DFT results

Formula  Symmetry  Case  Theory  Result
Mg2HfSiO6  R3  +2.4% uniaxial strain along [0001]  DFT (PBE)  calculated smallest direct gap 4.829 eV
FeCoGa2  No. 26  -  vdW-DF-cx  density of states within about 0.2 eV of the Fermi level 0.855 states/eV per atom; spin polarisation near the Fermi level -50.79 %; largest spin moment on one atom 2.055 μB